{"compound": "ferroelectric orthorhombic (Pca2_1) ZrO2(111) sandwiched between short-circuited Si-terminated NiSi2(111) electrodes", "system": "6 cation planes thick, fluorite-type NiSi2 strained to fit the film, abrupt single-domain model, polarization counted from cubic fluorite, at the interface that the polarization points away from", "method": "r²SCAN+rVV10", "remark": "not checked against measurements; the electrode is strained by up to 5.6%; the film reconstructed here", "areal density of contacts from the film's Zr to the electrode's Ni [per nm²]": 6.6, "shortest length of contacts from the film's Zr to the electrode's Ni [Å]": 3.16, "mean length of contacts from the film's Zr to the electrode's Ni [Å]": 3.33}